compound & system & theory & remark & result \\
\hline
a-InGaZnO (In:Ga:Zn = 1:3:6) & O atom (of a hydroxyl; neighbours Zn at 2.02 Å (which has 4 O), Zn at 2.08 Å (4 O), In at 2.46 Å (5 O); H at 0.989 Å; 0.99 Å from the defect) at interstitial H (charge +1; as a hydroxyl; nearest metals Zn at 2.2 Å, Zn at 2.4 Å, Ga at 2.4 Å, In at 2.7 Å and Zn at 2.8 Å), broadened by 1 eV, energy scale aligned to the experimental peak of ZnO & LAK with a full core hole on r2SCAN geometries & such values missed their lab check; a learned potential made the glass & onset of the O K-edge absorption (where the cross-section reaches 0.25 Mb) 533.27 eV; centroid of the O K-edge absorption (over 528 to 548 eV) 539.27 eV; peak energy of the O K-edge absorption (1st of 3 peaks) 537.6 eV; peak energy of the O K-edge absorption (2nd of 3 peaks) 539.1 eV; peak energy of the O K-edge absorption (3rd of 3 peaks) 547.2 eV \\
a-InGaZnO (In:Ga:Zn = 2:1:1) & O atom (neighbours Ga at 1.80 Å (which has 4 O), In at 2.09 Å (6 O), In at 2.19 Å (5 O)), undefected host, quenched structure no. 7, broadening width 1 eV, energies corrected to reproduce the experimental peak in ZnO & r2SCAN with half a core hole & such values missed their lab check; a learned potential made the glass & onset of the O K-edge absorption (where the cross-section reaches 0.25 Mb) 532.07 eV; centroid of the O K-edge absorption (over 528 to 548 eV) 538.82 eV; peak energy of the O K-edge absorption (1st of 3 peaks) 534.3 eV; peak energy of the O K-edge absorption (2nd of 3 peaks) 536.8 eV; peak energy of the O K-edge absorption (3rd of 3 peaks) 540.2 eV \\
low-density a-InGaZnO$_{4}$ model with ρ = 4.75 g·cm⁻³ & O atom (neighbours Zn at 1.91 Å (which has 4 O), In at 2.07 Å (4 O), In at 2.20 Å (5 O); 2.87 Å from the defect) at an O vacancy (charge 0; the missing O was bonded to 3 In; nearest metals In at 1.8 Å, In at 1.9 Å, In at 2.3 Å, Ga at 3.2 Å and Zn at 3.6 Å), broadened by 1 eV, energy scale aligned to the experimental peak of ZnO & r2SCAN with a full core hole & such values missed their lab check; a learned potential made the glass & onset of the O K-edge absorption (where the cross-section reaches 0.25 Mb) 530.50 eV; centroid of the O K-edge absorption (over 528 to 548 eV) 538.31 eV; peak energy of the O K-edge absorption (1st of 4 peaks) 531.4 eV; peak energy of the O K-edge absorption (2nd of 4 peaks) 534.1 eV; peak energy of the O K-edge absorption (3rd of 4 peaks) 538.6 eV; peak energy of the O K-edge absorption (4th of 4 peaks) 543.2 eV \\
a-InGaZnO (In:Ga:Zn = 1:4:1) & O atom (neighbours Ga at 1.91 Å (which has 5 O), In at 2.06 Å (5 O), In at 2.15 Å (5 O); 3.54 Å from the defect) at an O vacancy (charge 0; the missing O was bonded to 1 In, 2 Ga and 1 Zn; nearest metals Ga at 1.5 Å, Zn at 1.8 Å, In at 2.3 Å, Ga at 2.8 Å and Zn at 3.1 Å), broadened by 1 eV, energy scale aligned to the experimental peak of ZnO & r2SCAN with half a core hole & such values missed their lab check; a learned potential made the glass & onset of the O K-edge absorption (where the cross-section reaches 0.25 Mb) 531.21 eV; centroid of the O K-edge absorption (over 528 to 548 eV) 539.16 eV; peak energy of the O K-edge absorption (1st of 3 peaks) 532.6 eV; peak energy of the O K-edge absorption (2nd of 3 peaks) 534.1 eV; peak energy of the O K-edge absorption (3rd of 3 peaks) 540.3 eV \\